We ran r2SCAN-D4//ωB97X-D3(BJ) on the gas-phase dissociative ionization e⁻ + AlMe3(C2H4) → AlMe3 + C2H4⁺ + 2 e⁻ (remark: not checked against measurements) and found that its thermochemical threshold at 0 K is 10.50 eV.
We ran HSE06 on r2SCAN geometries on an O atom (bonded to 2 In and 1 Ga; 3.29 Å from the defect) at interstitial H (charge -1; as a hydroxyl; nearest metals Ga at 2.4 Å, Ga at 2.4 Å, In at 2.6 Å, In at 2.7 Å and In at 2.9 Å) in melt-quenched amorphous InGaZnO₄ (quench rate 3 K/ps) (remark: such values missed their lab check; a learned potential made the glass; metals trap two of the electrons, and in HSE06 such forms are almost never as stable as charge +1) and found that its oxygen-17 quadrupolar coupling C_Q is 5.74 MHz.
When an N vacancy with added O near the interface of SiO2 on the polar faces of GaN (1.3 Å into the GaN from interface 1, the Ga face, (0001), of GaN against SiO2) is calculated with HSE06 (remark: one site in one model), the net spin magnetic moment in charge state 0 is 1 μB, the shortest bond distance from the O atom, to a neighbouring Ga, charge state 0 is 1.976 Å, the atomic charge of O in the intrinsic atomic orbital basis, charge state 0 is -0.71 e and the Hirshfeld spin on the main spin-bearing atom, Ga, q = 0 is 0.53 μB.
We ran rev-vdW-DF2 on the reaction Ir(EtCp)(chd)* + O* → Ir(cyclo[C(CHCH3)CHCHCHCH])(chd)* + OH* on Ir(211) (chd: 1,3-cyclohexadiene) (remark: this method missed its lab check) and found that its Ea relative to separately adsorbed reactants is 1.95 eV.
We ran scalar-relativistic r2SCAN on a two-atom system of uncharged Fe and Ga in free space (lowest state identified, spin-unrestricted SCF) and found that its 2M_S at R = 1.2 Å is 3, its 2M_S at R = 1.3 Å is 3, its 2M_S at R = 1.4 Å is 3, its 2M_S at R = 1.5 Å is 3 and its 2M_S at R = 1.6 Å is 3.
When Bi replacing N at the I2 fault, (0001) plane, in hexagonal GaN (gallium nitride) in P6₃mc (net charge 0 e) is calculated with r²SCAN, the Bader charge of Bi at the site nearest the fault plane is -0.72 e, the nearest-neighbor distance of Bi on the site nearest the fault plane is 2.405 Å, the QTAIM charge of Bi at a site remote from the fault is -0.75 e, the shortest bond length of Bi in the bulk-like region away from the fault is 2.411 Å and the relaxation volume at a bulk-like site far from the fault plane is 26.6 Å^3.
When gaseous Hf(OEt)2⁺ (doublet, cation of: diethoxohafnium) is calculated with ωB97X-D3(BJ), the Hf(center)–O(ligand) distance is 1.844 Å and the O-Hf-O bond angle is 115 deg.
We ran r2SCAN+rVV10 on a surface Si atom (bonded to Si and 3 Ti, and to C of the adsorbate; 0.1 Å above the adsorbate-free surface's top heavy atom) beside intact adsorbed CO on bare (001) surface of C54-TiSi₂ (0.64 nm⁻² coverage) (remark: the thin slab distorts; the surface is metastable, as it has a lower form) and found that its bonded Si–Si distance is 2.59 Å, its d_min(Si–Ti) is 2.63 Å, its length of the longest silicon–titanium bond is 2.77 Å and its substrate–adsorbate bond distance d(Si–C) is 1.91 Å.
When tetragonal CaZn₂Al₂ in I4/mmm is calculated with r²SCAN (remark: not checked against measurements), the square of the intraband plasma energy along the a axis is 43.0 eV² and the square of the intraband plasma energy along the c axis is 35.6 eV².
When O vacancy near the amorphous Al₂O₃/amorphous InGaZn₄O₇ interface (0.1 Å from interface 1 in a-Al₂O₃, coordinated by 2 Al and 2 Zn) is calculated with HSE06 (remark: one site in one model), the net spin magnetic moment in charge state +1 is 1 μB, the smallest Al-Zn spacing across the vacancy for defect charge +1 is 2.74 Å and the Hirshfeld spin on the main spin-bearing atom, Zn, q = +1 is 0.28 μB.
We ran r2SCAN with semicore states on a Ga atom (bonded to 4 O at 1.83 to 1.87 Å) (the higher in coupling of 2 such) in non-crystalline Ga-Zn oxide of metal composition Ga:Zn = 1:1 (defect-free, melt-quenched sample 2) (remark: such values missed their lab check; a learned potential made the glass; the sign means little, as η is near 1) and found that its C_Q (e²qQ/h) of ⁷¹Ga is -7.5 MHz.
When germanium on the zinc site in B4 zinc oxide (charge state +2, free-carrier scattering neglected, directionally averaged) is calculated with HSE06 (partly with r2SCAN force constants) + T-matrix and Boltzmann transport (remark: the same calculation in r2SCAN missed its lab check on dopants that give free carriers; the defect's scattering is probably a little low), the defect concentration nd that lowers κL by 10% at 300 K is 3.3e+19 cm^-3 and the defect concentration nd that lowers κL by 50% at 300 K is 5e+20 cm^-3.
When ZrO₂:Ti (Pca2₁, Ti on 6.25% of cation sites) (coherent with the (001) plane of the polar phase at 0% biaxial strain, in its own most stable orientation, one SQS supercell (Zr₃₀Ti₂O₆₄)) is calculated with HSE06 on r2SCAN+rVV10 geometries (remark: not checked against measurements), the relative energy with respect to the ferroelectric Pca2_1 film is 0.0 meV per formula unit.
When a Cl atom (in BCl; bonded to B) of reacted BCl3 (split into BCl (on Mo) and 2 × Cl (on Mo)) on bare Mo(110) (coverage 0.89 per nm²) is calculated with RPBE ΔSCF on r2SCAN+rVV10 geometries (remark: not checked against measurements; other products may be lower), the Cl 2p3/2 binding energy shift relative to Cl bonded to B in gas-phase BCl₃ (work function of the adsorbate-free surface added) is -3.65 eV.
We ran RPBE//rev-vdW-DF2 on O atom transfer from adsorbed HCHO to the Si-terminated (112) surface of tetragonal WSi₂, leaving CH₂* (remark: the surface itself rearranges) and found that its forward activation barrier from the adsorbed reactant is 0.91 eV and its ETS relative to the gas-phase reactant is -0.36 eV.
When the gas-phase reaction Al(N(CH3)2)(C2H5)2 → Al(C2H5)2 + N(CH3)2 is calculated with r2SCAN+rVV10//PBE0-D3(BJ) (remark: not checked against measurements), the reaction enthalpy at 298 K is 366.1 kJ/mol.